DFT results

* CoLa2Ge6 [Pm]: r2SCAN (remark: the magnetic order is undecided) net magnetic moment μ 0.00 μ_B/atom
* Yb3P2O8 [R-3m]: r2SCANh net magnetic moment μ 0.00 μ_B/atom
* Zn2NBr [Pnma]: PBE net magnetic moment μ 0.00 μ_B/atom
* UGeTe [I4/mmm]: r2SCAN net magnetic moment μ 0.00 μ_B/atom
* AlLa3I3 [Pm-3m]: r2SCAN net magnetic moment μ 0.00 μ_B/atom
* CaFeO2 [P4/mmm]: PBE net magnetic moment μ 0.76 μ_B/atom
* MnTbSi2 [Cmcm]: PBE (remark: 4f moments left out) net magnetic moment μ 0.48 μ_B/atom
* Be2ZrSi2 [I4/mmm]: r2SCAN net magnetic moment μ 0.00 μ_B/atom